Calculated properties

With r2SCAN+U+rVV10, we obtain for NbMnF6 (P-1) a formation energy of -3.13 eV per atom.

With r2SCAN, we obtain for Zn3Cu2Ti (P-3m1) a formation energy of -0.12 eV per atom.

Calculations on VTi2AgSe6 (P312) with r2SCAN+rVV10 yield a formation energy of -1.03 eV per atom.

With r2SCAN, we obtain for V2CoO6 (P21/c) a formation energy of -2.22 eV per atom.

With r2SCAN, we obtain for RuAgF4 (P21/c) a formation energy of -1.64 eV per atom.

With r2SCAN, we obtain for Ga2ZnBa2Si (P-6m2) a formation energy of -0.52 eV per atom.

With PBE, we obtain for KClO4 (P21/m) a formation energy of -0.63 eV per atom. In the lab, KClO4 (Pnma) shows a formation enthalpy of -432.8 kJ/mol (298.15 K).

Calculations on MnNaO2 (Pnma) with r2SCAN+U yield a formation energy of -2.00 eV per atom.